LiNbO3-type lithium metatantalate, under biaxial strain of +4.5% in the (0001) plane
functional: PET-OMat-S+D3(BJ) (machine-learned potential)
energy relative to the unstrained cell: 27.91 meV/atom
mean in-plane stress, positive in tension: 8.750 GPa

ferroelectric lithium metaniobate, under biaxial strain of -1% in the (0001) plane
functional: r²SCAN+rVV10
energy relative to the unstrained cell: 1.578 meV/atom
mean in-plane stress, positive in tension: -2.458 GPa

monoclinic Ga2Al3InN6 (Cm), under biaxial strain of -3% in the (001) plane
functional: DFT (PBEsol)
energy relative to the unstrained cell: 27.69 meV/atom
mean in-plane stress, positive in tension: -13.46 GPa

CdIn4P4Se (R3m), +2.4% shear strain between [1-100] and [11-20]
functional: DFT (PBEsol)
energy relative to the unstrained cell: 1.485 meV/atom
shear stress: 0.766 GPa

3R-tungsten(IV) sulfide, [1-100] axis strained by -2.4%, remaining dimensions unchanged
functional: GFN1-xTB (tight binding)
remark: doubtful: it relaxed to a cell whose proportions differ from the given one's by over 8%
energy relative to the unstrained cell: 6.705 meV/atom
uniaxial stress, positive in tension: -5.460 GPa

CaBiS2Br (C2/m), +3% biaxial strain in the (010) plane
functional: MACE-MPA-0 (machine-learned potential)
energy relative to the unstrained cell: 7.317 meV/atom
mean in-plane stress, positive in tension: 1.256 GPa

t-hafnium(IV) oxide, +3% (110) biaxial strain, out-of-plane dimension fixed
functional: DFT (PBEsol)
energy relative to the unstrained cell: 25.63 meV/atom
mean in-plane stress, positive in tension: 12.02 GPa

monoclinic Y2TeSeF2 (C2/m), under biaxial strain of +0.5% in the (010) plane
functional: DFT (PBEsol)
energy relative to the unstrained cell: 0.458 meV/atom
mean in-plane stress, positive in tension: 0.656 GPa